{"compound": "parallel-stacked CdCl2 (top)/GaSe (bottom) bilayer in the AbbA CaB configuration", "system": "site order bottom to top, uppercase = anion, coherently strained layers", "method": "HSE06-D3(BJ) on r²SCAN+rVV10 geometries", "remark": "not checked against measurements; sensitive to the layer spacing, which this method didn't relax", "total-energy difference E_tot − E_tot(AbbA BcA) [meV per unit cell]": -2.28}